Calculations on the band of the rock of CH3 bonded to C (the lower in wavenumber of 2 such; one mode per cell) at the reacting site after the step O-H* + Hf(MeCp)2Me(OMe) → O-Hf(MeCp)Me(OMe)* + MeCpH on OH-terminated α-cristobalite SiO2(101) with 4.9 single Si-OH groups per nm² (cell covering 1.6 square nanometres) with r2SCAN+rVV10 (remark: such values missed their lab check in r2SCAN+rVV10; the product may have lower forms) yield a harmonic wavenumber of 990 cm-1 and a harmonic wavenumber with D in place of H of 782 cm-1.